First-principles data

Formula	Symmetry	Case	Theory	Remark	Result
Sn₁₁C	P3m1	-	DFT (PBEsol)	-	volume 31.6 Å³/atom
Na2LiZr3Rh3Sn3	Imm2	-	DFT (PBEsol)	-	static permittivity 29.1
CdCu₃O₄	R3m	-	PET-OMat-S (machine-learned potential)	-	volume 12.8 Å³/atom
Y2H2SeS3	Pm	-1.5% uniaxial strain along [010]	r²SCAN+D3(BJ)	without LO-TO splitting	top optical phonon 2642 cm-1
Ru2PtGa4	I4/mmm	-	PET-OMat-S (machine-learned potential)	-	bulk modulus 149 GPa
CuGaCl₄	I-4	-	LMBJ	-	mean electron mass 0.94 m_e
GeF₄	I-43m	under 6 GPa	r²SCAN+D3(BJ)	-	volume 12.2 Å³/atom
YAlO₃	P2₁/m	-	DFT (PBEsol)	without LO-TO splitting	top optical phonon 771 cm-1